With PBE, we obtain for AuLi3 (Fm-3m) an energy of formation of -0.41 eV per atom.
With r2SCAN, we obtain for Hf₃O₈Sn (Pmm2) (remark: doubtful: it includes the strain energy of another functional's geometry) an energy of formation of -3.34 eV per atom.
With r2SCAN, we obtain for BaCaO₆Ti₂ (P4/mmm) an energy of formation of -3.44 eV per atom.
Calculations on Al₂NiRu (P4/mmm) with r2SCAN yield an energy of formation of -0.75 eV per atom.
Calculations on GeHf₃O₈ (Cmcm) with PW91 (remark: doubtful: it includes the strain energy of another functional's geometry) yield an energy of formation of -3.02 eV per atom.
Calculations on CaGe₂Pd₂ (I4/mmm) with LDA yield an energy of formation of -0.77 eV per atom.
With PBE, we obtain for InGaO3 (R-3) an energy of formation of -1.65 eV per atom.
Calculations on AuAgCu2 (P4/mmm) with PBEsol yield an energy of formation of 0.00 eV per atom.
With LAK, we obtain for Cd₅S₃Se₃Zn (P3m1) (remark: doubtful: it includes the strain energy of another functional's geometry) an energy of formation of -0.87 eV per atom.
With revPBE, we obtain for LaO₇ScSi₂ (C2) (remark: doubtful: it includes the strain energy of another functional's geometry) an energy of formation of -3.03 eV per atom.
Calculations on GeP₄Si₂ (P2₁/m) with MACE-MPA-0 (machine-learned potential) yield an energy of formation of 0.09 eV per atom.
With r2SCAN, we obtain for AsIn₃PSb (Cm) (remark: doubtful: it includes the strain energy of another functional's geometry) an energy of formation of -0.30 eV per atom.
Calculations on In2Al2As3P (Pm) with r2SCAN yield an energy of formation of -0.51 eV per atom.
With MS2, we obtain for TiAl3-type Ga₃Ta (remark: doubtful: it includes the strain energy of another functional's geometry) an energy of formation of -0.26 eV per atom.
Calculations on Au₇Pt (Fm3̄m) with r2SCAN yield an energy of formation of 0.00 eV per atom.
With MACE-MPA-0 (machine-learned potential), we obtain for AlN₂Ta (P3̄m1) an energy of formation of -0.96 eV per atom.